{"compound": "tetragonal TaTiPb2O6", "space_group": "P4/mmm", "method": "hybrid DFT (HSE06)", "remark": "doubtful: it includes the strain energy of another functional's geometry", "formation energy [eV per atom]": -2.25}
{"compound": "orthorhombic CoMo5Ti2", "space_group": "Pmmm", "system": "+1% [100] uniaxial strain", "method": "DFT-PBEsol", "mean density of states in a window of roughly ±0.2 eV centred on EF [states/eV per atom]": 0.785, "spin polarisation in the vicinity of the Fermi level [%]": 10.13, "largest local magnetic moment (spin contribution) [μ_B]": 0.861, "energy difference ΔE with respect to the unstrained lattice [meV per atom]": 1.287, "uniaxial tensile stress (negative in compression) [GPa]": 2.718}
{"compound": "triclinic C10H7N3", "space_group": "P-1", "system": "ε_biax = -1.2% in the (010) plane", "method": "r²SCAN+D3(BJ)", "lattice parameter along the a axis [angstrom]": 6.563, "length of lattice vector b [angstrom]": 6.898, "c-axis lattice parameter [angstrom]": 9.259, "density [g/cc]": 1.411, "average nearest-neighbour interatomic distance [angstrom]": 1.149, "shortest H–X distance (X in the first shell) [angstrom]": 1.013}
{"compound": "rhombohedral WSi3C4", "space_group": "R3m", "method": "LAK", "mean density of states in a window of roughly ±0.2 eV centred on EF [states/eV per atom]": 0.203}
{"compound": "tetragonal Zn6HgTe7", "space_group": "I-4m2", "method": "MACE-MPA-0 (machine-learned potential)", "formation energy [eV per atom]": -0.45}
{"compound": "orthorhombic Ru3FeDy2Si4", "space_group": "C222", "method": "DFT-PBEsol", "density [g/cc]": 8.361, "average nearest-neighbour interatomic distance [angstrom]": 2.469, "lattice parameter along the a axis [angstrom]": 5.766, "length of lattice vector b [angstrom]": 9.512, "c-axis lattice parameter [angstrom]": 5.767, "mean bond length between the Fe site and its 4 nearest neighbours [angstrom]": 2.289}
{"compound": "monoclinic MnCa2SbO6", "space_group": "C2/m", "system": "[001]–[010] shear strain: +2.4%", "method": "hybrid DFT (HSE06)", "remark": "not the ground state", "magnetic moment per atom [Bohr magnetons per atom]": 0.40}
{"compound": "rhombohedral CrNaSe2", "space_group": "R-3m", "expt.": "ordered moment = 2.3 μB (for Cr, neutron diffraction)", "method": "DFT-PBEsol", "largest local magnetic moment (spin contribution) [μ_B]": 2.967, "E_MCA (positive: easy axis, negative: easy plane) [meV per atom]": 0.007, "uniaxial magnetocrystalline anisotropy constant Ku (positive for easy axis) [MJ/m³]": 0.057, "orbital part of the moment on the most strongly magnetic element [μ_B]": 0.005}
{"compound": "cubic NbTlBa2O6", "space_group": "Fm-3m", "method": "mTASK", "calculated smallest valence-to-conduction band gap at the same k-point [eV]": 3.393}
{"compound": "monoclinic Ti3FeAgO8", "space_group": "Cm", "method": "DFT (r2SCAN)", "largest local magnetic moment (spin contribution) [μ_B]": 4.050}
{"compound": "tetragonal Al2Co3Mn", "space_group": "P4/mmm", "method": "SevenNet-l3i5 (machine-learned potential)", "remark": "without LO-TO splitting", "highest optical phonon frequency at Γ [cm-1]": 393}
{"compound": "trigonal GaYN2", "space_group": "P-3m1", "method": "DFT-PBEsol", "lowest zone-center optical phonon frequency (negative if imaginary) [cm-1]": -223.2, "strong optical absorption onset E_onset at 10 μm⁻¹ [eV]": 1.639, "reflectance R at λ = 589 nm [%]": 31.74, "index of refraction at 589 nm": 3.423, "imaginary refractive index (589 nm)": 0.704, "index of refraction at 193 nm": 2.253}
{"compound": "rhombohedral Ge2STe", "space_group": "R3m", "system": "ε_biax = -0.75% in the (0001) plane", "method": "DFT-PBEsol", "V/N [Å^3/atom]": 22.2}
{"compound": "orthorhombic Ir3SnO8", "space_group": "Immm", "method": "hybrid DFT (HSE06)", "V/N [Å^3/atom]": 10.9}
{"compound": "rhombohedral ZnPbTe2", "space_group": "R-3m", "system": "under an applied pressure of 1.5 GPa", "method": "DFT (r2SCAN)", "mean density of states in a window of roughly ±0.2 eV centred on EF [states/eV per atom]": 0.123}
{"compound": "rhombohedral Al7P4Sb3", "space_group": "R3", "method": "DFT-PBEsol", "total (electronic + ionic) dielectric constant": 12.3}
{"compound": "cubic LiRb2AsF6", "space_group": "Fm-3m", "system": "-1.2% [001] uniaxial strain", "method": "HSE06+BSE", "electron–hole binding energy of the lowest direct excitonic state [eV]": 1.568, "excitation energy of the lowest-lying bright excitonic state [eV]": 4.699, "index of refraction at 589 nm (excitons included)": 1.685}
{"compound": "trigonal InAl5P2As4", "space_group": "P3m1", "system": "+2% axial strain along [1-100] at fixed cross-section", "method": "DFT-PBEsol", "hole conductivity effective mass (directional harmonic mean) [m_e]": 0.258, "energy difference ΔE with respect to the unstrained lattice [meV per atom]": 3.641, "uniaxial tensile stress (negative in compression) [GPa]": 2.549}
{"compound": "cubic RhKCs2Cl6", "space_group": "Fm-3m", "method": "PET-OMat-S (machine-learned potential)", "remark": "without LO-TO splitting", "highest optical phonon frequency at Γ [cm-1]": 302}
{"compound": "tetragonal NbAgRb2O4", "space_group": "I-42m", "system": "same cell size and shape as Rb2KNbO4", "method": "hybrid DFT (HSE06)", "calculated band gap Eg [eV]": 3.25}
{"compound": "tetragonal AuZnBa6", "space_group": "I4/mmm", "method": "PET-MAD-S 1.6 (machine-learned potential)", "lowest zone-center optical phonon frequency (negative if imaginary) [cm-1]": 33.19}
{"compound": "rhombohedral CuSiO3", "space_group": "R-3", "method": "MS1", "magnetic moment per atom [Bohr magnetons per atom]": 0.20}
{"compound": "Ti5In4Ga", "space_group": "P4/mmm", "method": "PET-OMat-S (machine-learned potential)", "V/N [Å^3/atom]": 18.5}
{"compound": "orthorhombic Al4PtRu3", "space_group": "Pmmm", "method": "DFT-PBEsol", "bulk modulus K [GPa]": 218}